Calculated properties

formula & experimental value & theory & remark & result \\
\hline
cubic ZnS(110)/orthorhombic GdAlO$_3$(001) heterostructure & - & r2SCAN+rVV10 with HSE06 band edges & 4f levels left out & valence band lineup (ZnS measured from GdAlO$_3$) 1.81 eV; conduction band lineup (ZnS measured from GdAlO$_3$) -1.62 eV \\
Fm-3m Ar(100) on R-3m B6O(01-12) & - & r2SCAN+rVV10 with HSE06 band edges & - & valence band lineup (Ar measured from B$_6$O) -4.64 eV; conduction band lineup (Ar measured from B$_6$O) 2.97 eV \\
hexagonal BN(0001)/cubic BaTe(100) heterostructure & - & r2SCAN+rVV10 with HSE06 band edges & - & valence band lineup (BN measured from BaTe) -2.52 eV; conduction band lineup (BN measured from BaTe) 0.950 eV \\
orthorhombic MgSiN$_2$(100)/cubic Ag$_2$O(110) heterostructure & - & r2SCAN+rVV10 with HSE06 band edges & - & valence band lineup (MgSiN$_2$ measured from Ag$_2$O) -0.132 eV; conduction band lineup (MgSiN$_2$ measured from Ag$_2$O) 4.43 eV \\
C2/c CaAl4O7(110) on P4/nmm BiOF(001) & - & r2SCAN+rVV10 with HSE06 band edges & - & valence band lineup (CaAl$_4$O$_7$ measured from BiOF) 0.226 eV; conduction band lineup (CaAl$_4$O$_7$ measured from BiOF) 1.90 eV \\
cubic CoAl$_2$O$_4$(110)/cubic AlAs(110) heterostructure & - & r2SCAN+rVV10 with HSE06 band edges & - & valence band lineup (CoAl$_2$O$_4$ measured from AlAs) -1.97 eV; conduction band lineup (CoAl$_2$O$_4$ measured from AlAs) 1.14 eV \\
layered antiperovskite Na$_4$OI$_2$(001)/orthorhombic SrSi$_6$N$_8$(100) heterostructure & - & r2SCAN+rVV10 with HSE06 band edges & - & valence band lineup (Na$_4$OI$_2$ measured from SrSi$_6$N$_8$) 0.460 eV; conduction band lineup (Na$_4$OI$_2$ measured from SrSi$_6$N$_8$) -0.256 eV \\
hexagonal BaAgSb(10-10)/zircon-type HfSiO$_4$(110) heterostructure & - & r2SCAN+rVV10 with HSE06 band edges & - & valence band lineup (BaAgSb measured from HfSiO$_4$) 6.12 eV; conduction band lineup (BaAgSb measured from HfSiO$_4$) -0.819 eV \\
monoclinic In$_6$S$_7$(001)/trigonal GeO$_2$(01-11) heterostructure, fit 2 & - & r2SCAN+rVV10 with HSE06 band edges & - & valence band lineup (In$_6$S$_7$ measured from GeO$_2$) 4.14 eV; conduction band lineup (In$_6$S$_7$ measured from GeO$_2$) -0.588 eV \\
rhombohedral Ga$_2$O$_3$(0001)/cubic Xe(111) heterostructure & - & r2SCAN+rVV10 with HSE06 band edges & - & valence band lineup (Ga$_2$O$_3$ measured from Xe) 0.369 eV; conduction band lineup (Ga$_2$O$_3$ measured from Xe) -1.97 eV \\
cubic NaF(100)/TiO$_2$(100) [P4$_2$/mnm] heterostructure & - & r2SCAN+rVV10 with HSE06 band edges & - & valence band lineup (NaF measured from TiO$_2$) -0.126 eV; conduction band lineup (NaF measured from TiO$_2$) 5.34 eV \\
cubic Si(111)/rhombohedral YOF(0001) heterostructure & - & r2SCAN+rVV10 with HSE06 band edges & - & valence band lineup (Si measured from YOF) 2.04 eV; conduction band lineup (Si measured from YOF) -3.50 eV \\
Pnma NaMgF3(001) on P-3m1 CaMg2Bi2(01-11), fit 2 & - & r2SCAN+rVV10 with HSE06 band edges & - & valence band lineup (NaMgF$_3$ measured from CaMg$_2$Bi$_2$) -8.05 eV; conduction band lineup (NaMgF$_3$ measured from CaMg$_2$Bi$_2$) 0.993 eV \\
fluorite CaF$_2$(110)/monoclinic Al$_2$O$_3$(100) heterostructure & - & r2SCAN+rVV10 with HSE06 band edges & - & valence band lineup (CaF$_2$ measured from Al$_2$O$_3$) -2.63 eV; conduction band lineup (CaF$_2$ measured from Al$_2$O$_3$) 0.223 eV \\
fluorite CaF$_2$(111)/hexagonal WS$_2$(0001) heterostructure & - & r2SCAN+rVV10 with HSE06 band edges & - & valence band lineup (CaF$_2$ measured from WS$_2$) -4.46 eV; conduction band lineup (CaF$_2$ measured from WS$_2$) 3.53 eV \\
P4/nmm SmSF(001) on Fd-3m Si(111), fit 3 & - & r2SCAN+rVV10 with HSE06 band edges & 4f levels left out & valence band lineup (SmSF measured from Si) -2.11 eV; conduction band lineup (SmSF measured from Si) -1.19 eV \\
rhombohedral RbHoSe$_2$(10-14)/ferroelectric orthorhombic ZrO$_2$(210) heterostructure & - & r2SCAN+rVV10 with HSE06 band edges & 4f levels left out & valence band lineup (RbHoSe$_2$ measured from ZrO$_2$) 2.60 eV; conduction band lineup (RbHoSe$_2$ measured from ZrO$_2$) -0.337 eV \\
cubic GaAs(110)/α-SrTa$_2$O$_6$(001) heterostructure, fit 2 & - & r2SCAN+rVV10 with HSE06 band edges & - & valence band lineup (GaAs measured from SrTa$_2$O$_6$) 3.70 eV; conduction band lineup (GaAs measured from SrTa$_2$O$_6$) 0.207 eV \\
R-3m BaTiF6(10-10) on C2221 Y3TaO7(010) & - & r2SCAN+rVV10 with HSE06 band edges & - & valence band lineup (BaTiF$_6$ measured from Y$_3$TaO$_7$) -3.88 eV; conduction band lineup (BaTiF$_6$ measured from Y$_3$TaO$_7$) -2.31 eV \\
I-42d AgAlS2(103) on I-42m Cu2CdSnS4(103) & - & r2SCAN+rVV10 with HSE06 band edges & - & valence band lineup (AgAlS$_2$ measured from Cu$_2$CdSnS$_4$) -1.03 eV; conduction band lineup (AgAlS$_2$ measured from Cu$_2$CdSnS$_4$) 1.10 eV \\
rock-salt MgO(100)/cubic SrS(100) heterostructure & - & r2SCAN+rVV10 with HSE06 band edges & - & valence band lineup (MgO measured from SrS) -1.09 eV; conduction band lineup (MgO measured from SrS) 2.19 eV \\
hexagonal CdSe(10-10)/trigonal CaIr$_2$P$_2$(10-10) heterostructure & - & r2SCAN+rVV10 with HSE06 band edges & - & valence band lineup (CdSe measured from CaIr$_2$P$_2$) -1.20 eV; conduction band lineup (CdSe measured from CaIr$_2$P$_2$) -0.417 eV \\
orthorhombic AlTaO$_4$(010)/cubic GaSb(110) heterostructure & - & r2SCAN+rVV10 with HSE06 band edges & - & valence band lineup (AlTaO$_4$ measured from GaSb) -3.12 eV; conduction band lineup (AlTaO$_4$ measured from GaSb) 1.25 eV \\
half-Heusler TaRuSb(110)/cubic Si(110) heterostructure & - & r2SCAN+rVV10 with HSE06 band edges & - & valence band lineup (TaRuSb measured from Si) -0.347 eV; conduction band lineup (TaRuSb measured from Si) -0.216 eV \\
orthorhombic Zr$_3$N$_4$(101)/tetragonal SnO$_2$(100) heterostructure & - & r2SCAN+rVV10 with HSE06 band edges & - & valence band lineup (Zr$_3$N$_4$ measured from SnO$_2$) 2.97 eV; conduction band lineup (Zr$_3$N$_4$ measured from SnO$_2$) 2.08 eV \\
tetragonal BaTiO$_3$(110)/cubic Ge(110) heterostructure, fit 3 & the interface of Ge with BaTiO3: conduction band offset = 0.1 eV (in size, approximate; epitaxial a-axis film on Ge with half-monolayer Sr template) & r2SCAN+rVV10 with HSE06 band edges & - & valence band lineup (BaTiO$_3$ measured from Ge) -3.67 eV; conduction band lineup (BaTiO$_3$ measured from Ge) -1.06 eV \\
TiO$_2$(100) [P4$_2$/mnm]/rhombohedral Al$_2$O$_3$(01-12) heterostructure & - & r2SCAN+rVV10 with HSE06 band edges & - & valence band lineup (TiO$_2$ measured from Al$_2$O$_3$) 0.382 eV; conduction band lineup (TiO$_2$ measured from Al$_2$O$_3$) -4.44 eV \\
anti-Ruddlesden–Popper Ca$_4$Bi$_2$O(001)/cubic MgS(100) heterostructure & - & r2SCAN+rVV10 with HSE06 band edges & - & valence band lineup (Ca$_4$Bi$_2$O measured from MgS) 2.79 eV; conduction band lineup (Ca$_4$Bi$_2$O measured from MgS) -0.117 eV \\
rhombohedral La$_4$Ti$_3$O$_{12}$(01-12)/tetragonal MgF$_2$(101) heterostructure & - & r2SCAN+rVV10 with HSE06 band edges & - & valence band lineup (La$_4$Ti$_3$O$_{12}$ measured from MgF$_2$) 2.26 eV; conduction band lineup (La$_4$Ti$_3$O$_{12}$ measured from MgF$_2$) -2.88 eV \\
cubic Sc$_2$O$_3$(110)/cubic OsSi(110) heterostructure & - & r2SCAN+rVV10 with HSE06 band edges & - & valence band lineup (Sc$_2$O$_3$ measured from OsSi) -4.15 eV; conduction band lineup (Sc$_2$O$_3$ measured from OsSi) 0.745 eV \\
F-43m GaSb(110) on I4/mmm OsAl2(101), fit 2 & - & r2SCAN+rVV10 with HSE06 band edges & - & valence band lineup (GaSb measured from OsAl$_2$) -0.220 eV; conduction band lineup (GaSb measured from OsAl$_2$) -0.640 eV \\
cubic MgTe$_2$(100)/c-BN(100) heterostructure & - & r2SCAN+rVV10 with HSE06 band edges & - & valence band lineup (MgTe$_2$ measured from BN) 3.43 eV; conduction band lineup (MgTe$_2$ measured from BN) -0.618 eV \\